* CaAl<sub>2</sub>HfO<sub>6</sub> in No. 155: DFT (PBE) lattice parameter along the a axis 5.245 Å, unit cell dimension c 12.67 Å, theoretical density 6.082 g/cm3, mean NN distance 1.948 Å
* Pt<sub>3</sub>PdGeSi<sub>3</sub> in No. 6, under biaxial strain of +0.5% in the (010) plane: AM05 density of states within about 0.2 eV of the Fermi energy 0.242 states/eV per atom, strain energy 0.501 meV per atom, mean in-plane normal stress in the tension-positive convention 1.100 GPa
* ScGe2SbTe5 in P3m1: rVV10 calculated minimum direct band gap 0.462 eV
* NaCuSe in P4/nmm, +2% uniaxial strain along [110], other dimensions held: HSE06 hybrid DFT calculated band gap 1.2 eV